Computed values

1. TiNiAg (No. 107), (110) face, 8.9 Å thick: DFT (LDA) density of states within about 0.2 eV of the Fermi level 0.585 states/eV per atom
2. MgSc₅Ir₄ (No. 123): DFT-HSE06 density of states within about 0.2 eV of the Fermi level 0.256 states/eV per atom
3. Cr₈Ru₅ (No. 166), (101̄1) face, 7.9 Å thick: mBEEF density of states within about 0.2 eV of the Fermi level 1.104 states/eV per atom
4. Hf₄AlP (No. 97), (100) face, 16.3 Å thick: DFT-r2SCAN density of states within about 0.2 eV of the Fermi level 0.465 states/eV per atom
5. orthorhombic perovskite SrNbO₃, (100) face, 11.3 Å thick: DFT-PBEsol density of states within about 0.2 eV of the Fermi level 0.377 states/eV per atom
6. Ba₂PtCu (No. 160): HISS density of states within about 0.2 eV of the Fermi level 0.701 states/eV per atom
7. Ti4MoIr3 (I4/mmm), (100) surface, 10.9 Å film: DFT-r2SCAN density of states within about 0.2 eV of the Fermi level 0.560 states/eV per atom
8. V₅Al (No. 65), (100) face, 8.6 Å thick: DFT (LDA) density of states within about 0.2 eV of the Fermi level 1.268 states/eV per atom